Formula; System; Functional; Remark; Result
m-ZrO2; point defect Zn_Zr, in the q = -2 charge state; hybrid DFT (HSE06); -; "4th shortest Zn–O interatomic distance 2.23 Å; Zn–O stretching force constant for the 4th nearest O atom 0.0 eV/Å²; distance from Zn to each of its 5th through 6th closest O neighbors 2.33 Å; bond-stretching force constant k between Zn and its 5th through 6th closest O atoms -1.3 eV/Å²; 7th shortest Zn–O interatomic distance 2.52 Å; Zn–O stretching force constant for the 7th nearest O atom -1.2 eV/Å²"
reaction WOBr4(g) + e⁻ → WBr4⁺(g) + O(g) + 2e⁻; -; ωB97M-V//ωB97X-D3(BJ); not checked against measurements; E_th (thermochemical, 0 K) 13.62 eV
gas-phase reaction TiCl4 + NH3 → TiCl3(NH2) + HCl; -; PBE0-D3(BJ); -; "size of the imaginary frequency along the reaction coordinate at the transition state 598 cm^-1; length of the N-H bond being cleaved at the first-order saddle point 1.391 Å; length of the Ti-Cl bond being cleaved at the first-order saddle point 3.113 Å; Cl···H separation in the TS structure for the nascent bond 1.465 Å; Ti···N separation in the TS structure for the nascent bond 1.953 Å"
Re_6 on clean α-Al2O3(0001); most stable structure located, not reacted with the substrate; DFT-PBEsol; "the same calculation in r2SCAN+rVV10 missed its lab check; the flat form isn't level"; "E_b/n relative to isolated adatoms (positive = attractive) 4.42 eV; energy required to detach a single atom from the cluster onto the bare surface as an isolated adatom 5.84 eV; formation energy per atom relative to the bulk metal 2.88 eV; energy released per atom on forming the adsorbed cluster from free gas-phase atoms (positive if exothermic) 5.91 eV; fragmentation energy, N → 4 + 2 atoms, both fragments adsorbed 5.98 eV; fragmentation energy, N → 3 + 3 atoms, both fragments adsorbed 6.61 eV"
the gas-phase dissociation SiHF3⁻ → SiHF2⁻ + F; -; ωB97M-V//ωB97X-D3(BJ); "not checked against measurements; the ion is at best metastable"; dissociation energy (T = 0 K) 4.44 eV
O vacancy occupied by a single H atom in amorphous In-Ga-Zn-O (In:Ga:Zn = 1:3:6); site-averaged; HISS; "a learned potential made the glass; not checked against measurements"; "reaction energy per H for filling the vacancy from H2 gas (negative = favorable), charge state 0 when empty and +1 when filled, Fermi level at the CBM -0.15 eV; reaction energy per H for filling the vacancy from H2 gas (negative = favorable), charge state +2 when empty and +1 when filled, Fermi level at the CBM -1.09 eV"
amorphous InGaZnO4 (cooled at 3 K/ps); "Zn atom (bonded to 5 O; 2.42 Å from the defect) at interstitial H (charge +1; as a hydroxyl; nearest metals Zn at 2.3 Å, Ga at 2.4 Å, Zn at 2.4 Å, In at 2.6 Å and Zn at 2.7 Å)"; DFT (r2SCAN); "such values missed their lab check; a learned potential made the glass"; "⁶⁷Zn C_Q -28.0 MHz; quadrupolar asymmetry 0.24"
bare W(110) slab; "tris(dimethylamino)silane adsorbed on a full inhibitor layer of (dimethylamino)trimethylsilane (bound by SiMe3(NMe2) → SiC5H14N* + ½ H2; 2.0 per nm²), 1.48 nm² surface unit cell"; transition-state theory on optB88-vdW//r2SCAN+rVV10; "not checked against measurements; with estimated vibrations"; "log10 of the rate constant for non-dissociative desorption in s⁻¹ at 150 °C 9.4; log10 of the rate constant for non-dissociative desorption in s⁻¹ at 250 °C 11.1; log10 of the rate constant for non-dissociative desorption in s⁻¹ at 350 °C 12.2"